1. PtHf10Sb5 (#5): HSE density of states within about 0.4 eV of the Fermi level 0.463 states/eV per atom
2. Cr3Si (trichromium silicide) (#223), manganese on the chromium site (MnCr), site fraction 1/24: MACE-MPA-0 (machine-learned potential) substitution energy -0.04 eV
3. IrGeSe (P21), (100) surface, 11.2 Å film: r²SCAN surface energy 0.95 J/m2
4. Ni4Zr3Si2(10-10) surface (#189), slab thickness = 21.8 Å: vdW-DF3-opt1 density of states within about 0.2 eV of the Fermi level 0.951 states/eV per atom
5. Y2Ge2Bi (P4/mbm), neutral Ge vacancy, 30-atom cell, from the pure elements: r²SCAN formation energy 0.63 eV
6. KRb2As (#194), neutral fluorine at an interstitial site (F_i), 32-atom supercell, elemental reference states: PET-MAD-S 1.6 (machine-learned potential) formation energy -5.06 eV
7. CsUAgSe3 (Cmcm), (110) surface, 8.1 Å film: GGA-PBEsol surface energy 0.51 J/m2
8. HfSnGe2O8 (Cmmm), (010) surface, 9.9 Å film: r²SCAN surface energy 1.43 J/m2